## CH3C(CH)OH* → CH2C(CH)OH* + H* on Ru(0001)
harmonic transition-state theory on r2SCAN+rVV10//rev-vdW-DF2 results
remark: the same calculation in rev-vdW-DF2 missed its lab check on barriers
log10 of the forward rate constant in s⁻¹ (200 °C): 6.7
log10 of the forward rate constant in s⁻¹ (300 °C): 7.9
log10 of the forward rate constant in s⁻¹ (400 °C): 8.8
log10 of the backward rate constant in s⁻¹ (300 °C, per site at unit coverages): 4.5

## amorphous InGaZnO4 (cooled at 3 K/ps), O atom (bonded to 1 In, 1 Ga and 1 Zn; 3.16 Å from the defect) at an O vacancy (charge +2; the missing O was bonded to 2 Ga and 2 Zn; nearest metals Ga at 2.1 Å, Zn at 2.2 Å, Zn at 2.3 Å, Ga at 2.3 Å and In at 3.4 Å)
r²SCAN results
remark: not checked against measurements; a learned potential made the glass; without the cell's charged background, about 0.2 eV higher per unit of positive charge; with the core hole its sign may differ
initial-state O 1s binding-energy shift (relative to its element's mean in the defect-free film): 0.07 eV
initial-state O 1s binding-energy shift (relative to the same atom without the defect): 0.33 eV

## α-quartz SiO2 [P3221], Sn on Si's site next to a vacancy of O, net spin 1 μB at charge +1 and 0 μB at charge 0
HISS + one-dimensional multiphonon theory with HSE06 coupling results
remark: one charge is never the lowest (negative U); one vibration describes it poorly; near or past the s-wave limit, so it only shows fast capture; such values missed their lab check badly, and real capture can be far faster
direct multiphonon capture cross-section at 300 K (hole capture at charge 0): 3.4e-14 cm²

## Si(100)-(2×1), with one H on each dimer atom, reaction MoOF4 → MoOF4* (in which the surface's Si-H bond parts), 1.18 nm² cell, gas at 10 Pa
transition-state theory on optB88-vdW//r2SCAN+rVV10 results
remark: r2SCAN+rVV10 missed its lab check on sticking probabilities; a higher saddle may lie on the way; a spin crossing wasn't calculated; an electron probably moves on adsorption; its electronic state is in doubt; the path was followed in a higher electronic state; with estimated vibrations
log10 of the rate constant of the reaction from the adsorbed state in s⁻¹ (250 °C): 0.8